First-principles data

compound	system	method	remark	activation barrier relative to the adsorbed reactant [eV]
the reaction Mo(PhEt)2* → Mo(cyclo[C(CHCH3)CHCHCHCHCH])(PhEt)* + H* on Mo(110) precovered with 9.1 NH per nm²	1.75 nm² cell, PhEt: ethylbenzene	RPBE//rev-vdW-DF2	the program warned about an electronic state; the layer rearranges into a higher form than its reference, and a lower one may exist; the reactant is unbound in this method, so this means little	2.23
the reaction CNH2* → CNH* + H* on Ru(10-15)	-	RPBE//rev-vdW-DF2	-	0.89